Q: What does r2SCAN give for an In atom (bonded to 4 O; to 5 O without the defect; 2.40 Å from the defect) at an O vacancy holding one H (charge -1; as H on metal; the missing O was bonded to 1 In and 2 Zn; nearest metals Zn at 1.8 Å, In at 2.4 Å, Zn at 2.4 Å, In at 3.4 Å and Zn at 3.7 Å) in a-InZnO (In:Zn = 1:1) (remark: such values missed their lab check, which had only other elements; a learned potential made the glass; it may ionize in a larger cell; metals trap two of the electrons, and in HSE06 such forms are almost never as stable as charge +1)?
A: The ¹¹⁵In NQCC (C_Q) is 304 MHz and the η$_{Q}$ is 0.40.